Calculated properties

Calculations on NiScGa<sub>15</sub>Sn<sub>7</sub>O<sub>40</sub> [Pm, no. 6] with r2SCANh yield a theoretical electronic band gap of 2.6 eV.
With HSE06 with spin-orbit coupling, we obtain for LaBiOSe<sub>2</sub> [P4/nmm, no. 129] a theoretical electronic band gap of 0.5 eV.
With HSE06, we obtain for La<sub>2</sub>MgPdO<sub>6</sub> [P2<sub>1</sub>/c, no. 14] a theoretical electronic band gap of 3.4 eV.
With HSE06, we obtain for MgGa<sub>2</sub>Te<sub>4</sub> [I-4, no. 82] a theoretical electronic band gap of 2.3 eV.
With r2SCANh, we obtain for Cu<sub>6</sub>Cd<sub>5</sub>ZnAl<sub>6</sub>S<sub>18</sub> [Cm, no. 8] (no spin) a theoretical electronic band gap of 1.9 eV.
Calculations on RbB<sub>4</sub>CN<sub>3</sub> [P6<sub>3</sub>/mmc, no. 194] with HSE06 yield a theoretical electronic band gap of 2.3 eV.
Calculations on CaZnWO<sub>5</sub> [C2/m, no. 12] with r2SCAN yield a theoretical electronic band gap of 3.5 eV.
Calculations on K<sub>2</sub>TaVN<sub>4</sub> [Pbca, no. 61] with HSE06 yield a theoretical electronic band gap of 2.2 eV.
Calculations on B<sub>2</sub>SeS [R3m, no. 160] with HSE06 with spin-orbit coupling yield a theoretical electronic band gap of 2.8 eV.
With HSE06, we obtain for Al<sub>35</sub>P<sub>36</sub>H<sub>3</sub> [P3m1, no. 156] a theoretical electronic band gap of 2.7 eV.
Calculations on Ca<sub>3</sub>Cd<sub>2</sub>As<sub>2</sub>Se<sub>2</sub> [R-3m, no. 166] with DD-RSH-CAM with spin-orbit coupling yield a theoretical electronic band gap of 2.0 eV.
With HSE06, we obtain for Li<sub>3</sub>Hf<sub>9</sub>Ni<sub>3</sub>Pd<sub>5</sub>PtAl<sub>3</sub>Sn<sub>6</sub> [Cm, no. 8] a theoretical electronic band gap of 0.8 eV.
With HSE06, we obtain for Be3TeSe2 [Cc] a theoretical electronic band gap of 3.0 eV.
Calculations on Sr4Bi2O [I4/mmm] with r2SCAN yield a theoretical electronic band gap of 1.3 eV.
With HSE06, we obtain for CIPS (CuInP<sub>2</sub>S<sub>6</sub>) a theoretical electronic band gap of 2.6 eV.
With HSE06, we obtain for HfTi2O6 [P-31m] a theoretical electronic band gap of 4.3 eV.
Calculations on ZnZrN<sub>2</sub> [Pna2<sub>1</sub>, no. 33] (no spin) with HSE06 yield a theoretical electronic band gap of 3.8 eV.
With r2SCANh, we obtain for SrZn15S16 [Pm] a theoretical electronic band gap of 3.3 eV.
With HSE06, we obtain for Li2Ga2TiGeO8 [R3] a theoretical electronic band gap of 5.6 eV.
Calculations on Li<sub>2</sub>Mg<sub>3</sub>SnP<sub>4</sub> [P-3m1, no. 164] with HSE06 yield a theoretical electronic band gap of 0.8 eV.
Calculations on K<sub>7</sub>LiPb<sub>8</sub>O<sub>12</sub> [P1, no. 1] with HSE06 yield a theoretical electronic band gap of 2.3 eV.
Calculations on Ge<sub>3</sub>F<sub>8</sub> [P2<sub>1</sub>/c, no. 14] with HSE06 yield a theoretical electronic band gap of 5.9 eV.
With r2SCAN, we obtain for MnAl<sub>30</sub>SiO<sub>48</sub> [P1, no. 1] a theoretical electronic band gap of 3.4 eV.
With an optimally tuned hybrid with spin-orbit coupling, we obtain for LiCa<sub>3</sub>AlAs<sub>2</sub>Se<sub>2</sub> [P2/m, no. 10] a theoretical electronic band gap of 2.0 eV.